Simulation summary

crystal; space group; functional; result
InPo; R3m; r2SCAN+rVV10; "exfoliation energy 16.4 meV/Å²; exfoliation energy 70 meV/atom; layer ionisation energy 5.25 eV; layer electron affinity 3.84 eV"
Nb2Se3; C2/m; r2SCAN+rVV10; "exfoliation energy 21.3 meV/Å²; exfoliation energy 72 meV/atom; layer states at Fermi level 0.07 per eV per atom; layer band overlap 0.04 eV; layer work function 5.16 eV"
tin monoxide; P4/nmm; r2SCAN+rVV10; "exfoliation energy 30.5 meV/Å²; exfoliation energy 110 meV/atom; layer ionisation energy 5.85 eV"
MoSTe; R3m; r2SCAN+rVV10; "exfoliation energy 29.0 meV/Å²; exfoliation energy 94 meV/atom; layer step in vacuum level 1.52 eV; layer thickness between outermost nuclei 3.35 Å"
C12H8CdN10S2; Aea2; r2SCAN+rVV10; "exfoliation energy 19.5 meV/Å²; exfoliation energy 26 meV/atom; layer ionisation energy 4.70 eV; layer electron affinity 2.31 eV"
CaI6Sr2; C2/m; r2SCAN+rVV10; "exfoliation energy 9.4 meV/Å²; exfoliation energy 59 meV/atom; layer ionisation energy 7.15 eV"
Ta2VS6; Cm; r2SCAN+rVV10; "exfoliation energy 21.6 meV/Å²; exfoliation energy 68 meV/atom; layer ionisation energy 6.42 eV"
AlTa3Te6; Pnma; r2SCAN+rVV10; "exfoliation energy 22.2 meV/Å²; exfoliation energy 84 meV/atom; layer states at Fermi level 0.50 per eV per atom; layer work function 4.92 eV; layer thickness between outermost nuclei 3.77 Å"
copper tungsten selenide; I-42m; r2SCAN+rVV10; "exfoliation energy 20.3 meV/Å²; exfoliation energy 88 meV/atom; layer ionisation energy 5.40 eV"
C2Y3; R-3m; r2SCAN+rVV10; "exfoliation energy 85.5 meV/Å²; exfoliation energy 194 meV/atom; exfoliation energy from a better stacking 88.9 meV/Å²; layer states at Fermi level 0.56 per eV per atom; layer work function 3.81 eV"
tin sesquiselenide; P-3m1; r2SCAN+rVV10; "exfoliation energy 20.6 meV/Å²; exfoliation energy 57 meV/atom; layer states at Fermi level 0.34 per eV per atom; layer work function 5.08 eV; layer thickness between outermost nuclei 6.57 Å"
MnP2S6; R3; r2SCAN+rVV10; "exfoliation energy 16.7 meV/Å²; exfoliation energy 55 meV/atom; layer ionisation energy 6.43 eV; layer electron affinity 5.63 eV"
Ba2GeRh2Si; P4mm; r2SCAN+rVV10; "exfoliation energy 40.3 meV/Å²; exfoliation energy 115 meV/atom; layer states at Fermi level 0.68 per eV per atom; layer step in vacuum level 0.08 eV; layer thickness between outermost nuclei 5.66 Å"
GeSSe; P21/c; r2SCAN+rVV10; "exfoliation energy 15.5 meV/Å²; exfoliation energy 65 meV/atom; layer ionisation energy 6.24 eV; layer electron affinity 3.72 eV"
magnesium alanate; P-3m1; r2SCAN+rVV10; "exfoliation energy 23.8 meV/Å²; exfoliation energy 51 meV/atom; layer ionisation energy 8.17 eV; layer electron affinity 2.76 eV"
Cl2HgO2Pb2; C2/m; r2SCAN+rVV10; "exfoliation energy 28.8 meV/Å²; exfoliation energy 94 meV/atom; layer ionisation energy 6.35 eV"
PY2; P-3m1; r2SCAN+rVV10; "exfoliation energy 118.8 meV/Å²; exfoliation energy 524 meV/atom; layer states at Fermi level 0.96 per eV per atom; layer work function 3.42 eV; layer thickness between outermost nuclei 3.11 Å"
PdTaTe5; Cmcm; r2SCAN+rVV10; "exfoliation energy 21.4 meV/Å²; exfoliation energy 88 meV/atom; layer states at Fermi level 0.18 per eV per atom; layer work function 4.84 eV; layer thickness between outermost nuclei 4.43 Å"
NbSbSe4; C2/m; r2SCAN+rVV10; "exfoliation energy 19.4 meV/Å²; exfoliation energy 82 meV/atom; exfoliation energy from a better stacking 19.7 meV/Å²; layer states at Fermi level 0.23 per eV per atom; layer band overlap 0.35 eV"
ClHgSe; P-1; r2SCAN+rVV10; "exfoliation energy 25.0 meV/Å²; exfoliation energy 123 meV/atom; exfoliation energy without relaxing the layer 31.3 meV/Å²"
AsSe4Sn; C2/m; r2SCAN+rVV10; "exfoliation energy 18.7 meV/Å²; exfoliation energy 75 meV/atom; layer states at Fermi level 0.36 per eV per atom; layer work function 5.80 eV; layer thickness between outermost nuclei 3.14 Å"
AsSbSe3; Pnma; r2SCAN+rVV10; "exfoliation energy 22.9 meV/Å²; exfoliation energy 85 meV/atom; layer ionisation energy 5.31 eV"
CaRuB; P4/nmm; r2SCAN+rVV10; "exfoliation energy 61.7 meV/Å²; exfoliation energy 163 meV/atom; layer states at Fermi level 0.58 per eV per atom; layer work function 3.19 eV; layer thickness between outermost nuclei 4.32 Å"
C10H10CaO8S2; P-1; r2SCAN+rVV10; "exfoliation energy 19.4 meV/Å²; exfoliation energy 37 meV/atom; exfoliation energy without relaxing the layer 38.8 meV/Å²; layer ionisation energy 6.12 eV; layer electron affinity 2.99 eV"
C2H3BF4LiN; P21/c; r2SCAN+rVV10; "exfoliation energy 16.5 meV/Å²; exfoliation energy 24 meV/atom; layer ionisation energy 8.61 eV; layer electron affinity 0.69 eV; layer thickness between outermost nuclei 6.68 Å"
BrHg2P; Pmma; r2SCAN+rVV10; "exfoliation energy 87.5 meV/Å²; exfoliation energy 356 meV/atom; exfoliation energy without relaxing the layer 110.8 meV/Å²; layer ionisation energy 6.74 eV"
scandium(III) sulfide; P-3m1; r2SCAN+rVV10; "exfoliation energy 15.6 meV/Å²; exfoliation energy 37 meV/atom; exfoliation energy from a better stacking 17.0 meV/Å²; layer ionisation energy 7.39 eV"
ScSiTe3; P-31m; r2SCAN+rVV10; "exfoliation energy 16.2 meV/Å²; exfoliation energy 69 meV/atom; exfoliation energy from a better stacking 16.4 meV/Å²"
Sr3Bi2Te2S4; R-3m; r2SCAN+rVV10; "exfoliation energy 18.0 meV/Å²; exfoliation energy 26 meV/atom; layer ionisation energy 5.91 eV"
In3Te4; R-3m; r2SCAN+rVV10; "exfoliation energy 17.9 meV/Å²; exfoliation energy 41 meV/atom; layer states at Fermi level 0.19 per eV per atom; layer work function 5.09 eV; layer thickness between outermost nuclei 10.53 Å"
AgS4Se2Ta2; C2/m; r2SCAN+rVV10; "exfoliation energy 21.8 meV/Å²; exfoliation energy 76 meV/atom; layer states at Fermi level 0.51 per eV per atom; layer work function 5.53 eV; layer thickness between outermost nuclei 3.61 Å"
Zn2(TeO3)Br2; Pccn; r2SCAN+rVV10; "exfoliation energy 18.5 meV/Å²; exfoliation energy 46 meV/atom; layer ionisation energy 7.43 eV; layer electron affinity 3.62 eV"